Simulation summary

Compound	Symmetry	System	Method	Remark	Result
zinc-blende gallium(III) arsenide	-	V_As–Be_Ga center, charge +2, atom: As with 1 Be at 2.21 Å and 3 Ga at 2.45 to 2.47 Å, 2.2 Å from the defect	r²SCAN ΔSCF	such values missed their lab check; one k-point can split like atoms by about 0.3 eV	As 3d core-electron binding energy shift (ΔCEBE) relative to the pristine lattice 0.25 eV; initial-state contribution to the As 3d core-level shift relative to the perfect crystal 0.17 eV; final-state term of the As 3d CLS (referenced to the defect-free bulk) 0.08 eV
alpha-aluminium oxide	R3̄c, No. 167	Ruᵢ center, charge +1, spin 1/2, about Ci symmetry, nucleus: O with 4 Al at 1.89 to 2.13 Å and 1 Ru at 2.08 Å, 2.08 Å from the atom with the most spin, mean of 4 alike	r²SCAN on HSE06 geometries	the sign means little, as η is near 1	¹⁷O C_Q 2.15 MHz
non-crystalline In–Ga–Zn oxide with [In]:[Ga]:[Zn] = 5:1:6	-	O atom (bonded to 2 In and 2 Zn; 2.84 Å from the defect) at interstitial H (charge +1; as a hydroxyl; nearest metals Zn at 2.4 Å, In at 2.5 Å, In at 2.6 Å, In at 2.7 Å and In at 3.0 Å)	HSE06 on r²SCAN geometries	such values missed their lab check; a learned potential made the glass; the structure isn't a minimum in HSE06	¹⁷O QCC (C_Q) 1.68 MHz
ScAl7N8	Cm	Er on Al's site, an ordered alloy, on the 2a site with 4 N neighbours at a mean 1.91 Å	r²SCAN	this charge state isn't settled	Er–N nearest-neighbour bond length for charge +1 2.14 Å; displacement of Er from the lattice site in charge state +1 0.14 Å
a-HfO₂ functionalized with OH at 6.7 groups/nm²	-	surface O atom (bonded to H and Hf, and to Sn of the adsorbate; level with the adsorbate-free surface's top heavy atom; one of 2 alike) beside intact adsorbed SnCl4, coverage 0.84 per nm²	HSE06 ΔSCF on r²SCAN+rVV10 geometries	its lab check passed, but had no case like this; one small patch, and a learned potential made the glass	BE(O 1s) relative to E_vac of the surface prior to adsorption (single-line experimental calibration) 536.59 eV; E_B(O 1s) − E_B(substrate O 1s) 2.24 eV
indium gallium oxide (amorphous, 1 In per 5 Ga)	-	O atom (bonded to 3 Ga at 1.83 to 1.88 Å), defect-free, quenched sample 3	r²SCAN with semicore states	such values missed their lab check; a learned potential made the glass	¹⁷O QCC (C_Q) 5.89 MHz
O vacancy near the interface of orthorhombic Hf₀.₅Zr₀.₅O₂(100) on amorphous Al₂O₃	-	5.9 Å into the orthorhombic Hf0.5Zr0.5O2 from interface 1, total charge 0, reaction: among the atoms of the O vacancy + H2, a step that breaks Zr-H and Hf-H and forms Hf-H	r²SCAN	one path at one site in one model; the start was held apart, and is no minimum; not checked against measurements	energy of the final state relative to the initial state -0.84 eV
Co(iPr-amd)2 adsorbed on Co/Si-terminated CoSi(100) precovered with 14.1 Si per nm²	-	1.56 nm² cell, iPr-amd: N,N'-diisopropylacetamidinate	RPBE//rev-vdW-DF2	the same calculation in rev-vdW-DF2 missed its lab check on clean surfaces; may be bound too weakly, as this method favours another spin	adsorption energy E_ads (negative = bound) 0.58 eV
reaction AlH3(N(CH3)3)* → AlH3* + N(CH3)3* on Al-terminated RuAl(100) precovered with 14.9 Al per nm²	-	1.07 nm² cell	RPBE//rev-vdW-DF2	the layer is metastable	E_TS relative to the gas-phase reactant 0.17 eV
amorphous InGaZnO4 of low density (5.24 g/cm³)	-	O atom (neighbours Ga at 1.82 Å (which has 4 O), Zn at 1.88 Å (4 O), In at 2.16 Å (5 O)), defect-free, quenched sample 7, 1 eV broadening, energy scale calibrated to ZnO's measured peak	LAK with a full core hole on r²SCAN geometries	not checked against measurements; a learned potential made the glass	cross section at the 1st of 4 maxima in the O K-edge NEXAFS spectrum 1.21 Mb; oxygen K-edge photoabsorption cross section at peak 2 of 4 0.53 Mb; O K-edge absorption cross section at the 3rd of 4 peaks 0.81 Mb; σ_peak (O K-edge, peak 4 of 4) 0.40 Mb
shorted thin-film capacitor of wurtzite-structured AlN(0001) with O-terminated RuO₂(101) as top and bottom electrodes	-	8 cation planes thick, rutile RuO2 strained to fit the film, single domain, polarized from bottom to top, with one N vacancy in the outermost layer at the bottom interface, one per 50 Å², neutral cell	PBEsol on r²SCAN+rVV10 geometries	not checked against measurements; an electrode reconstructed; the defect may be spread over several sites	uncorrected E_vac relative to N₂ at 0 K -1.39 eV
luzonite Ga₃AlAs₄	P4̄3m, No. 215	S_As center, an ordered alloy	HSE06 + a hydrogenic model with r²SCAN's band mass	this method missed its lab check	(0/+1) thermodynamic transition level above the valence band edge 1.67 eV; (0/+1) thermodynamic transition level below the conduction band edge 0.00 eV